At the r2SCAN+rVV10 level, C12H18 [No. 148] shows an ab-plane effective electron mass of 3.2 m_e and a conduction-band effective mass along c of 7.2 m_e.